Computed values

crystal, space group, case, functional, remark, result
Al4CuRh, I422, "substitutional manganese impurity at the rhodium site (Mn_Rh), 1 in every 4 substituted", RPBE, -, electronic DOS in a window of about ±0.4 eV centered on the Fermi energy 0.451 states/eV per atom; spin polarisation near the Fermi level -4.23 %; total spin magnetic moment of the cell 2.246 μ_B; maximum local spin moment 2.207 μ_B
Cd2Zr, Fd-3m, -, DFT-PBE, doubtful, electronic DOS in a window of about ±0.4 eV centered on the Fermi energy 1.052 states/eV per atom
Zr2HfCN2, P3m1, "neutral hafnium vacancy defect (Vac_Hf), 24-site supercell", DFT-r2SCAN, -, electronic DOS in a window of about ±0.4 eV centered on the Fermi energy 0.172 states/eV per atom
δ-TiH2, Fm-3m, "substitutional manganese impurity at the titanium site (Mn_Ti), 1 in every 8 substituted", WC, -, electronic DOS in a window of about ±0.4 eV centered on the Fermi energy 0.419 states/eV per atom; spin polarisation near the Fermi level -17.54 %; total spin magnetic moment of the cell 2.706 μ_B; maximum local spin moment 2.793 μ_B
ZrCu2MgC2, P4/mmm, -, DFT (LDA), -, electronic DOS in a window of about ±0.4 eV centered on the Fermi energy 0.440 states/eV per atom
NiPtCo, P3m1, "substitutional copper impurity at the nickel site (Cu_Ni), 25% Cu substitution", DFT-PBEsol, -, electronic DOS in a window of about ±0.4 eV centered on the Fermi energy 1.135 states/eV per atom; spin polarisation near the Fermi level -64.93 %; total spin magnetic moment of the cell 9.992 μ_B; maximum local spin moment 1.814 μ_B
RhAl2, P4/mmm, -, DFT-PBE, -, electronic DOS in a window of about ±0.4 eV centered on the Fermi energy 0.390 states/eV per atom
ζ′-SnAu5, -, "substitutional lead impurity at the tin site (Pb_Sn), 1 in every 4 substituted", DFT-PBE, doubtful, electronic DOS in a window of about ±0.4 eV centered on the Fermi energy 0.249 states/eV per atom
Al8TaTi3, Cm, "neutral interstitial hydrogen atom (H_i), 24-site supercell", DFT-PBEsol, -, electronic DOS in a window of about ±0.4 eV centered on the Fermi energy 0.434 states/eV per atom
ordered W0.5Mo0.5Te2, -, 2D sheet, optB88-vdW, -, electronic DOS in a window of about ±0.4 eV centered on the Fermi energy 0.256 states/eV per atom
NiMoTi2Si4, Pm, -, DFT-PBEsol, -, electronic DOS in a window of about ±0.4 eV centered on the Fermi energy 0.458 states/eV per atom
MoRe3Sb2S4, Pm, -, DFT-PBE, -, electronic DOS in a window of about ±0.4 eV centered on the Fermi energy 0.434 states/eV per atom; enthalpy of mixing ΔH_mix from the P21/m end members Mo2SbS2 and Re2SbS2 -18.43 meV atom⁻¹
NiTi3Si4, Pm, "substitutional germanium impurity at the silicon site (Ge_Si) (10-fold site), 12.5% Ge substitution", DFT-r2SCAN, -, electronic DOS in a window of about ±0.4 eV centered on the Fermi energy 0.495 states/eV per atom
ordered Al3Si0.5Ge0.5, P-6m2, "substitutional zinc impurity at the germanium site (Zn_Ge), 25% Zn substitution", DFT-r2SCAN, -, electronic DOS in a window of about ±0.4 eV centered on the Fermi energy 0.400 states/eV per atom
VTiSi4, F222, -, WC, -, electronic DOS in a window of about ±0.4 eV centered on the Fermi energy 0.352 states/eV per atom
Ti3TaSi4, Pmmm, "substitutional arsenic impurity at the silicon site (As_Si) (site 1 of 2), 1 in every 16 substituted", RPBE, -, electronic DOS in a window of about ±0.4 eV centered on the Fermi energy 0.583 states/eV per atom